1. pristine cobalt (0001) substrate, surface Co atom (bonded to H and 9 Co, and to Si of the adsorbate; 0.1 Å above the adsorbate-free surface's top heavy atom; one of 6 alike) beside reacted trisilylamine (split into H8NSi3 (on Co) and H (on Co)), surface coverage 1.19 nm⁻²: r²SCAN+rVV10 (remark: other products may be lower) Co-H bond distance 1.59 Å, shortest Co–Co bond length 2.40 Å, largest bonded Co–Co distance 2.54 Å, length of the Co-Si bond to the adsorbed species 2.27 Å
2. bare CoSi2(111), ending in a Si-Co-Si trilayer, surface Co atom (bonded to H and 7 Si; 0.5 Å below the adsorbate-free surface's top heavy atom) beside reacted SiH3(NEt2) (split into C4H12NSi (on Co and Si) and H (on Co and Si)), coverage 0.91 per nm²: r²SCAN+rVV10 (remark: other products may be lower) Co-H bond distance 1.60 Å, min. Co-Si bond distance 2.22 Å, max. Co-Si bond distance 2.38 Å
3. Ru(0001) surface with a monolayer of hydrogen adsorbed at fcc hollow sites, Co atom (in C3H2CoNO4; bonded to H, 3 C and N, and to Ru of the surface) of reacted Co(CO)3(NO) (turned into C3HCoNO4 (with H from the slab, on H and Ru)), surface coverage 0.99 nm⁻²: r²SCAN+rVV10 (remark: other products may be lower) Co-H bond distance 1.72 Å, min. Co-C bond distance 1.76 Å, max. Co-C bond distance 1.78 Å, Co-N bond distance 1.92 Å, distance from adsorbate Co to the bonded surface Ru atom 2.98 Å, height h above the top non-H atom of the adsorbate-free slab 2.8 Å